With ωB97M-V//ωB97X-D3(BJ), we obtain for the gas-phase electron-impact dissociative ionization SnFI2 + e⁻ → F⁺ + SnI2 + 2e⁻ (remark: not checked against measurements) a thermochemical threshold energy at 0 K of 20.61 eV.